Calculated properties

## diamond cubic Si [Fd-3m], Al on Si's site, in its lowest form at each charge
DFT-HSE06 results
variation in defect formation energy with Fermi level at the top of the valence band, charge state -1, isotropic volume change of -1.5%: 50 meV
variation in defect formation energy with Fermi level at the top of the valence band, charge state -1, isotropic volume change of +1.5%: -50 meV
ΔE_form (-2% biaxial strain, (001) plane, q = -1, E_F at VBM): -17 meV
ΔE_form (+2% biaxial strain, (001) plane, q = -1, E_F at VBM): -257 meV
ΔE_f (q = -1, E_F = E_VBM) at -1% strain under uniaxial stress along [110]: -55 meV
ΔE_f (q = -1, E_F = E_VBM) at +1% strain under uniaxial stress along [110]: -60 meV

## wurtzite GaN [P63mc], Ge on Ga's site next to interstitial H, in its lowest form at each charge
DFT-HSE06 results
remark: the pair may not be bound; not checked against measurements
variation in defect formation energy with Fermi level at the top of the valence band, charge state +2, isotropic volume change of -1.5%: 125 meV
variation in defect formation energy with Fermi level at the top of the valence band, charge state +2, isotropic volume change of +1.5%: -122 meV
ΔE_form (-2% biaxial strain, (001) plane, q = +2, E_F at VBM): 320 meV
ΔE_form (+2% biaxial strain, (001) plane, q = +2, E_F at VBM): -19 meV
strain-induced shift in formation energy for the lowest-energy defect orientation, uniaxial stress along [100], -1% strain, q = +2, E_F = E_VBM: 126 meV
strain-induced shift in formation energy for the lowest-energy defect orientation, uniaxial stress along [100], +1% strain, q = +2, E_F = E_VBM: 20 meV

## C [Fd-3m, no. 227], B-vacancy complex (B_C–V_C), most stable configuration of each charge state
DFT-HSE06 results
variation in defect formation energy with Fermi level at the top of the valence band, charge state -1, isotropic volume change of -1.5%: 45 meV
variation in defect formation energy with Fermi level at the top of the valence band, charge state -1, isotropic volume change of +1.5%: -58 meV
formation energy relative to the unstrained crystal at -2% biaxial strain in the (001) plane, most stable orientation, defect charge -1, Fermi energy at the valence band edge: -118 meV
formation energy relative to the unstrained crystal at +2% biaxial strain in the (001) plane, most stable orientation, defect charge -1, Fermi energy at the valence band edge: -452 meV
strain-induced shift in formation energy for the lowest-energy defect orientation, uniaxial stress along [110], -1% strain, q = -1, E_F = E_VBM: -99 meV
strain-induced shift in formation energy for the lowest-energy defect orientation, uniaxial stress along [110], +1% strain, q = -1, E_F = E_VBM: -159 meV

## 3C-SiC [F-43m, no. 216], Mo substitutional on Si (Mo_Si), most stable configuration of each charge state
DFT-HSE06 results
remark: not checked against measurements
change in defect formation energy at -1.5% volumetric strain under hydrostatic deformation, charge state 0: 165 meV
change in defect formation energy at +1.5% volumetric strain under hydrostatic deformation, charge state 0: -159 meV
change in defect formation energy at -2% biaxial strain in the (001) plane, most favorable orientation, charge state 0: 275 meV
change in defect formation energy at +2% biaxial strain in the (001) plane, most favorable orientation, charge state 0: -294 meV
E_form(ε = -1%) − E_form(ε = 0), uniaxial σ ∥ [110], q = 0, lowest-energy orientation: 73 meV
E_form(ε = +1%) − E_form(ε = 0), uniaxial σ ∥ [110], q = 0, lowest-energy orientation: -78 meV

## beta-Si3N4 [P63/m], S on N's site, in its lowest form at each charge
DFT-HSE06 results
remark: a doubtful state; not checked against measurements
variation in defect formation energy with Fermi level at the top of the valence band, charge state -1, isotropic volume change of -1.5%: 233 meV
variation in defect formation energy with Fermi level at the top of the valence band, charge state -1, isotropic volume change of +1.5%: -240 meV
ΔE_form (-2% biaxial strain, (001) plane, q = -1, E_F at VBM): 692 meV
ΔE_form (+2% biaxial strain, (001) plane, q = -1, E_F at VBM): -782 meV
strain-induced shift in formation energy for the lowest-energy defect orientation, uniaxial stress along [100], -1% strain, q = -1, E_F = E_VBM: 45 meV
strain-induced shift in formation energy for the lowest-energy defect orientation, uniaxial stress along [100], +1% strain, q = -1, E_F = E_VBM: -173 meV

## α-Al₂O₃, Hg substitutional on Al (Hg_Al), most stable configuration of each charge state
DFT-HSE06 results
remark: the supercell may bias an open shell's anisotropy; not checked against measurements
change in defect formation energy at -1.5% volumetric strain under hydrostatic deformation, charge state 0: 311 meV
change in defect formation energy at +1.5% volumetric strain under hydrostatic deformation, charge state 0: -303 meV
E_form(ε_biax = -2%) − E_form(ε_biax = 0), (001) plane, q = 0: 730 meV
E_form(ε_biax = +2%) − E_form(ε_biax = 0), (001) plane, q = 0: -704 meV
E_form(ε = -1%) − E_form(ε = 0), uniaxial σ ∥ [100], q = 0, lowest-energy orientation: 97 meV
E_form(ε = +1%) − E_form(ε = 0), uniaxial σ ∥ [100], q = 0, lowest-energy orientation: -157 meV

## monoclinic ZrO₂, Fe substitutional on Zr (Fe_Zr), most stable configuration of each charge state
DFT-HSE06 results
remark: the supercell may bias an open shell's anisotropy; not checked against measurements
variation in defect formation energy with Fermi level at the top of the valence band, charge state -2, isotropic volume change of -1.5%: 53 meV
variation in defect formation energy with Fermi level at the top of the valence band, charge state -2, isotropic volume change of +1.5%: -25 meV
ΔE_form (-2% biaxial strain, (001) plane, q = -2, E_F at VBM): 239 meV
ΔE_form (+2% biaxial strain, (001) plane, q = -2, E_F at VBM): -177 meV
ΔE_f (q = -2, E_F = E_VBM) at -1% strain under uniaxial stress along [100]: 84 meV
ΔE_f (q = -2, E_F = E_VBM) at +1% strain under uniaxial stress along [100]: -83 meV

## zircon-type HfSiO₄, Hf monovacancy (V_Hf), most stable configuration of each charge state
DFT-HSE06 results
remark: a doubtful state; not checked against measurements
variation in defect formation energy with Fermi level at the top of the valence band, charge state -4, isotropic volume change of -1.5%: 283 meV
variation in defect formation energy with Fermi level at the top of the valence band, charge state -4, isotropic volume change of +1.5%: -332 meV
ΔE_form (-2% biaxial strain, (001) plane, q = -4, E_F at VBM): 238 meV
ΔE_form (+2% biaxial strain, (001) plane, q = -4, E_F at VBM): -544 meV
strain-induced shift in formation energy for the lowest-energy defect orientation, uniaxial stress along [100], -1% strain, q = -4, E_F = E_VBM: 71 meV
strain-induced shift in formation energy for the lowest-energy defect orientation, uniaxial stress along [100], +1% strain, q = -4, E_F = E_VBM: -115 meV

## GaP, Cl substitutional on P (Cl_P), most stable configuration of each charge state
DFT-HSE06 results
remark: not checked against measurements
variation in defect formation energy with Fermi level at the top of the valence band, charge state +2, isotropic volume change of -1.5%: 107 meV
variation in defect formation energy with Fermi level at the top of the valence band, charge state +2, isotropic volume change of +1.5%: -107 meV
formation energy relative to the unstrained crystal at -2% biaxial strain in the (001) plane, most stable orientation, defect charge +2, Fermi energy at the valence band edge: 308 meV
formation energy relative to the unstrained crystal at +2% biaxial strain in the (001) plane, most stable orientation, defect charge +2, Fermi energy at the valence band edge: 94 meV
strain-induced shift in formation energy for the lowest-energy defect orientation, uniaxial stress along [110], -1% strain, q = +2, E_F = E_VBM: 158 meV
strain-induced shift in formation energy for the lowest-energy defect orientation, uniaxial stress along [110], +1% strain, q = +2, E_F = E_VBM: 25 meV

## wurtzite AlN [P63mc], interstitial H next to interstitial H, in its lowest form at each charge
DFT-HSE06 results
remark: the pair may not be bound; not checked against measurements
variation in defect formation energy with Fermi level at the top of the valence band, charge state +2, isotropic volume change of -1.5%: 180 meV
variation in defect formation energy with Fermi level at the top of the valence band, charge state +2, isotropic volume change of +1.5%: -180 meV
ΔE_form (-2% biaxial strain, (001) plane, q = +2, E_F at VBM): 19 meV
ΔE_form (+2% biaxial strain, (001) plane, q = +2, E_F at VBM): 22 meV
strain-induced shift in formation energy for the lowest-energy defect orientation, uniaxial stress along [100], -1% strain, q = +2, E_F = E_VBM: -18 meV
strain-induced shift in formation energy for the lowest-energy defect orientation, uniaxial stress along [100], +1% strain, q = +2, E_F = E_VBM: -12 meV

## α-quartz SiO2 [P3221], P on O's site, in its lowest form at each charge
DFT-HSE06 results
remark: the supercell may bias an open shell's anisotropy; not checked against measurements
change in defect formation energy at -1.5% volumetric strain under hydrostatic deformation, charge state 0: 74 meV
change in defect formation energy at +1.5% volumetric strain under hydrostatic deformation, charge state 0: -68 meV
E_form(ε_biax = -2%) − E_form(ε_biax = 0), (001) plane, q = 0: 202 meV
E_form(ε_biax = +2%) − E_form(ε_biax = 0), (001) plane, q = 0: -168 meV
E_form(ε = -1%) − E_form(ε = 0), uniaxial σ ∥ [100], q = 0, lowest-energy orientation: 28 meV
E_form(ε = +1%) − E_form(ε = 0), uniaxial σ ∥ [100], q = 0, lowest-energy orientation: -77 meV

## polar orthorhombic HfO₂ [Pca2₁, no. 29], C–H complex (C_O–Hᵢ), most stable configuration of each charge state
DFT-HSE06 results
remark: not checked against measurements
variation in defect formation energy with Fermi level at the top of the valence band, charge state -1, isotropic volume change of -1.5%: 155 meV
variation in defect formation energy with Fermi level at the top of the valence band, charge state -1, isotropic volume change of +1.5%: -144 meV
ΔE_form (-2% biaxial strain, (001) plane, q = -1, E_F at VBM): 199 meV
ΔE_form (+2% biaxial strain, (001) plane, q = -1, E_F at VBM): -191 meV
ΔE_f (q = -1, E_F = E_VBM) at -1% strain under uniaxial stress along [100]: 26 meV
ΔE_f (q = -1, E_F = E_VBM) at +1% strain under uniaxial stress along [100]: -24 meV

## C-type Y₂O₃, Cl substitutional on O (Cl_O), most stable configuration of each charge state
DFT-HSE06 results
remark: the supercell may bias an open shell's anisotropy; not checked against measurements
change in defect formation energy at -1.5% volumetric strain under hydrostatic deformation, charge state 0: 197 meV
change in defect formation energy at +1.5% volumetric strain under hydrostatic deformation, charge state 0: -195 meV
change in defect formation energy at -2% biaxial strain in the (001) plane, most favorable orientation, charge state 0: 189 meV
change in defect formation energy at +2% biaxial strain in the (001) plane, most favorable orientation, charge state 0: -325 meV
E_form(ε = -1%) − E_form(ε = 0), uniaxial σ ∥ [110], q = 0, lowest-energy orientation: 10 meV
E_form(ε = +1%) − E_form(ε = 0), uniaxial σ ∥ [110], q = 0, lowest-energy orientation: -120 meV

## W, substitutional Hf (Hf_W)
DFT-PBEsol results
remark: this method missed its lab check
formation energy relative to the unstrained crystal at -1.5% hydrostatic volume strain: 100 meV
formation energy relative to the unstrained crystal at +1.5% hydrostatic volume strain: -102 meV
E_f(ε) − E_f(0) for biaxial strain ε = -2% in the (110) plane: 149 meV
E_f(ε) − E_f(0) for biaxial strain ε = +2% in the (110) plane: -168 meV
ΔE_f at -1% strain under uniaxial stress along [100]: 29 meV
ΔE_f at +1% strain under uniaxial stress along [100]: -30 meV

## khatyrkite (CuAl₂), In substitutional on Al (In_Al)
DFT-PBEsol results
remark: not checked against measurements
formation energy relative to the unstrained crystal at -1.5% hydrostatic volume strain: 76 meV
formation energy relative to the unstrained crystal at +1.5% hydrostatic volume strain: -73 meV
E_f(ε) − E_f(0) for biaxial strain ε = -2% in the (001) plane: 144 meV
E_f(ε) − E_f(0) for biaxial strain ε = +2% in the (001) plane: -128 meV
ΔE_f at -1% strain under uniaxial stress along [100]: 23 meV
ΔE_f at +1% strain under uniaxial stress along [100]: -22 meV

## Si2N2O [Cmc21], F on O's site next to a vacancy of N, in its lowest form at each charge
DFT-HSE06 results
remark: not checked against measurements
variation in defect formation energy with Fermi level at the top of the valence band, charge state -2, isotropic volume change of -1.5%: 11 meV
variation in defect formation energy with Fermi level at the top of the valence band, charge state -2, isotropic volume change of +1.5%: 4 meV
ΔE_form (-2% biaxial strain, (001) plane, q = -2, E_F at VBM): 298 meV
ΔE_form (+2% biaxial strain, (001) plane, q = -2, E_F at VBM): -255 meV
ΔE_f (q = -2, E_F = E_VBM) at -1% strain under uniaxial stress along [100]: 26 meV
ΔE_f (q = -2, E_F = E_VBM) at +1% strain under uniaxial stress along [100]: -44 meV

## InGaZnO₄ [P2/m, no. 10], Zn on the Ga site (Zn_Ga), ordered cations, ground-state configuration in each charge state
DFT-HSE06 results
remark: the supercell may bias an open shell's anisotropy; not checked against measurements
change in defect formation energy at -1.5% volumetric strain under hydrostatic deformation, charge state 0: 60 meV
change in defect formation energy at +1.5% volumetric strain under hydrostatic deformation, charge state 0: -61 meV
E_form(ε_biax = -2%) − E_form(ε_biax = 0), (001) plane, q = 0: 105 meV
E_form(ε_biax = +2%) − E_form(ε_biax = 0), (001) plane, q = 0: -70 meV
ΔE_f (q = 0) at -1% strain under uniaxial stress along [100]: 15 meV
ΔE_f (q = 0) at +1% strain under uniaxial stress along [100]: -16 meV

## L12 Al3Sc [Pm-3m], P on Al's site
DFT-PBEsol results
remark: not checked against measurements
formation energy relative to the unstrained crystal at -1.5% hydrostatic volume strain: -29 meV
formation energy relative to the unstrained crystal at +1.5% hydrostatic volume strain: 26 meV
formation energy shift under -2% in-plane biaxial strain on (001), energetically preferred orientation: -178 meV
formation energy shift under +2% in-plane biaxial strain on (001), energetically preferred orientation: -17 meV
change in defect formation energy at -1% strain under uniaxial stress along [100], most favorable orientation: -34 meV
change in defect formation energy at +1% strain under uniaxial stress along [100], most favorable orientation: -31 meV

## rock-salt TaC [Fm-3m], B on C's site
DFT-PBEsol results
remark: not checked against measurements
formation energy relative to the unstrained crystal at -1.5% hydrostatic volume strain: 56 meV
formation energy relative to the unstrained crystal at +1.5% hydrostatic volume strain: -56 meV
E_f(ε) − E_f(0) for biaxial strain ε = -2% in the (001) plane: 119 meV
E_f(ε) − E_f(0) for biaxial strain ε = +2% in the (001) plane: -125 meV
ΔE_f at -1% strain under uniaxial stress along [100]: 26 meV
ΔE_f at +1% strain under uniaxial stress along [100]: -28 meV

## GaAs, As–vacancy complex (As_Ga–V_Ga), most stable configuration of each charge state
DFT-HSE06 results
change in defect formation energy at -1.5% volumetric strain under hydrostatic deformation, charge state 0: -97 meV
change in defect formation energy at +1.5% volumetric strain under hydrostatic deformation, charge state 0: 76 meV
change in defect formation energy at -2% biaxial strain in the (001) plane, most favorable orientation, charge state 0: -239 meV
change in defect formation energy at +2% biaxial strain in the (001) plane, most favorable orientation, charge state 0: 72 meV
E_form(ε = -1%) − E_form(ε = 0), uniaxial σ ∥ [110], q = 0, lowest-energy orientation: -71 meV
E_form(ε = +1%) − E_form(ε = 0), uniaxial σ ∥ [110], q = 0, lowest-energy orientation: 2 meV

## zinc-blende Si₀.₅Ge₀.₅, S substitutional on Si (S_Si), ordered alloy, lowest-energy configuration for each charge state
DFT-HSE06 results
remark: not checked against measurements
variation in defect formation energy with Fermi level at the top of the valence band, charge state +2, isotropic volume change of -1.5%: 34 meV
variation in defect formation energy with Fermi level at the top of the valence band, charge state +2, isotropic volume change of +1.5%: -35 meV
ΔE_form (-2% biaxial strain, (001) plane, q = +2, E_F at VBM): 241 meV
ΔE_form (+2% biaxial strain, (001) plane, q = +2, E_F at VBM): 272 meV
ΔE_f (q = +2, E_F = E_VBM) at -1% strain under uniaxial stress along [110]: 154 meV
ΔE_f (q = +2, E_F = E_VBM) at +1% strain under uniaxial stress along [110]: 66 meV

## beta-Ga₂O₃, Li–H complex (Li_Ga–Hᵢ), most stable configuration of each charge state
DFT-HSE06 results
remark: the supercell may bias an open shell's anisotropy; not checked against measurements
change in defect formation energy at -1.5% volumetric strain under hydrostatic deformation, charge state 0: 43 meV
change in defect formation energy at +1.5% volumetric strain under hydrostatic deformation, charge state 0: -50 meV
E_form(ε_biax = -2%) − E_form(ε_biax = 0), (001) plane, q = 0: 165 meV
E_form(ε_biax = +2%) − E_form(ε_biax = 0), (001) plane, q = 0: -215 meV
ΔE_f (q = 0) at -1% strain under uniaxial stress along [100]: 63 meV
ΔE_f (q = 0) at +1% strain under uniaxial stress along [100]: -65 meV

## Ge, O–O complex (Oᵢ–Oᵢ), most stable configuration of each charge state
DFT-HSE06 results
change in defect formation energy at -1.5% volumetric strain under hydrostatic deformation, charge state 0: 152 meV
change in defect formation energy at +1.5% volumetric strain under hydrostatic deformation, charge state 0: -149 meV
change in defect formation energy at -2% biaxial strain in the (001) plane, most favorable orientation, charge state 0: 255 meV
change in defect formation energy at +2% biaxial strain in the (001) plane, most favorable orientation, charge state 0: -264 meV
E_form(ε = -1%) − E_form(ε = 0), uniaxial σ ∥ [110], q = 0, lowest-energy orientation: 15 meV
E_form(ε = +1%) − E_form(ε = 0), uniaxial σ ∥ [110], q = 0, lowest-energy orientation: -114 meV

## BN [F-43m, no. 216], B self-interstitial (Bᵢ), most stable configuration of each charge state
DFT-HSE06 results
remark: not checked against measurements
variation in defect formation energy with Fermi level at the top of the valence band, charge state +3, isotropic volume change of -1.5%: 310 meV
variation in defect formation energy with Fermi level at the top of the valence band, charge state +3, isotropic volume change of +1.5%: -305 meV
formation energy relative to the unstrained crystal at -2% biaxial strain in the (001) plane, most stable orientation, defect charge +3, Fermi energy at the valence band edge: 962 meV
formation energy relative to the unstrained crystal at +2% biaxial strain in the (001) plane, most stable orientation, defect charge +3, Fermi energy at the valence band edge: -86 meV
strain-induced shift in formation energy for the lowest-energy defect orientation, uniaxial stress along [110], -1% strain, q = +3, E_F = E_VBM: 318 meV
strain-induced shift in formation energy for the lowest-energy defect orientation, uniaxial stress along [110], +1% strain, q = +3, E_F = E_VBM: -23 meV

## alpha-Ti [P6₃/mmc, no. 194], substitutional Nb (Nb_Ti)
DFT-PBEsol results
remark: this method missed its lab check
formation energy relative to the unstrained crystal at -1.5% hydrostatic volume strain: 16 meV
formation energy relative to the unstrained crystal at +1.5% hydrostatic volume strain: -14 meV
E_f(ε) − E_f(0) for biaxial strain ε = -2% in the (001) plane: -19 meV
E_f(ε) − E_f(0) for biaxial strain ε = +2% in the (001) plane: 10 meV
ΔE_f at -1% strain under uniaxial stress along [100]: -10 meV
ΔE_f at +1% strain under uniaxial stress along [100]: -7 meV

## MgO, B–vacancy complex (B_Mg–V_Mg), most stable configuration of each charge state
DFT-HSE06 results
remark: not checked against measurements
variation in defect formation energy with Fermi level at the top of the valence band, charge state -1, isotropic volume change of -1.5%: 23 meV
variation in defect formation energy with Fermi level at the top of the valence band, charge state -1, isotropic volume change of +1.5%: -35 meV
formation energy relative to the unstrained crystal at -2% biaxial strain in the (001) plane, most stable orientation, defect charge -1, Fermi energy at the valence band edge: -170 meV
formation energy relative to the unstrained crystal at +2% biaxial strain in the (001) plane, most stable orientation, defect charge -1, Fermi energy at the valence band edge: -189 meV
strain-induced shift in formation energy for the lowest-energy defect orientation, uniaxial stress along [110], -1% strain, q = -1, E_F = E_VBM: -85 meV
strain-induced shift in formation energy for the lowest-energy defect orientation, uniaxial stress along [110], +1% strain, q = -1, E_F = E_VBM: -102 meV

## CsCl-type RuAl, Ru on the Al site (Ru_Al)
DFT-PBEsol results
remark: not checked against measurements
formation energy relative to the unstrained crystal at -1.5% hydrostatic volume strain: 41 meV
formation energy relative to the unstrained crystal at +1.5% hydrostatic volume strain: -36 meV
E_f(ε) − E_f(0) for biaxial strain ε = -2% in the (001) plane: 53 meV
E_f(ε) − E_f(0) for biaxial strain ε = +2% in the (001) plane: -51 meV
ΔE_f at -1% strain under uniaxial stress along [100]: 9 meV
ΔE_f at +1% strain under uniaxial stress along [100]: -10 meV

## C54 TiSi₂, Li substitutional on Ti (Li_Ti)
DFT-PBEsol results
remark: not checked against measurements
formation energy relative to the unstrained crystal at -1.5% hydrostatic volume strain: 4 meV
formation energy relative to the unstrained crystal at +1.5% hydrostatic volume strain: -11 meV
E_f(ε) − E_f(0) for biaxial strain ε = -2% in the (001) plane: -88 meV
E_f(ε) − E_f(0) for biaxial strain ε = +2% in the (001) plane: 17 meV
ΔE_f at -1% strain under uniaxial stress along [100]: -35 meV
ΔE_f at +1% strain under uniaxial stress along [100]: 26 meV

## ordered Hf₀.₅Zr₀.₅O₂ [Pc, no. 7], Sr substitutional on Hf (Sr_Hf), ordered alloy, lowest-energy configuration for each charge state
DFT-HSE06 results
remark: not checked against measurements
change in defect formation energy at -1.5% volumetric strain under hydrostatic deformation, charge state 0: 302 meV
change in defect formation energy at +1.5% volumetric strain under hydrostatic deformation, charge state 0: -297 meV
E_form(ε_biax = -2%) − E_form(ε_biax = 0), (001) plane, q = 0: 379 meV
E_form(ε_biax = +2%) − E_form(ε_biax = 0), (001) plane, q = 0: -373 meV
ΔE_f (q = 0) at -1% strain under uniaxial stress along [100]: 80 meV
ΔE_f (q = 0) at +1% strain under uniaxial stress along [100]: -79 meV

## fluorite-type CoSi2 [Fm-3m], Au on Co's site
DFT-PBEsol results
remark: not checked against measurements
formation energy relative to the unstrained crystal at -1.5% hydrostatic volume strain: 218 meV
formation energy relative to the unstrained crystal at +1.5% hydrostatic volume strain: -210 meV
E_f(ε) − E_f(0) for biaxial strain ε = -2% in the (001) plane: 208 meV
E_f(ε) − E_f(0) for biaxial strain ε = +2% in the (001) plane: -244 meV
ΔE_f at -1% strain under uniaxial stress along [100]: 32 meV
ΔE_f at +1% strain under uniaxial stress along [100]: -36 meV

## rutile GeO2 [P42/mnm], Ni on Ge's site, in its lowest form at each charge
DFT-HSE06 results
remark: not checked against measurements
change in defect formation energy at -1.5% volumetric strain under hydrostatic deformation, charge state 0: -51 meV
change in defect formation energy at +1.5% volumetric strain under hydrostatic deformation, charge state 0: 48 meV
E_form(ε_biax = -2%) − E_form(ε_biax = 0), (001) plane, q = 0: -102 meV
E_form(ε_biax = +2%) − E_form(ε_biax = 0), (001) plane, q = 0: 96 meV
ΔE_f (q = 0) at -1% strain under uniaxial stress along [100]: -14 meV
ΔE_f (q = 0) at +1% strain under uniaxial stress along [100]: 13 meV

## B31 NiSi, Ru substitutional on Ni (Ru_Ni)
DFT-PBEsol results
remark: not checked against measurements
formation energy relative to the unstrained crystal at -1.5% hydrostatic volume strain: 94 meV
formation energy relative to the unstrained crystal at +1.5% hydrostatic volume strain: -89 meV
E_f(ε) − E_f(0) for biaxial strain ε = -2% in the (001) plane: 1 meV
E_f(ε) − E_f(0) for biaxial strain ε = +2% in the (001) plane: -20 meV
ΔE_f at -1% strain under uniaxial stress along [100]: 34 meV
ΔE_f at +1% strain under uniaxial stress along [100]: -34 meV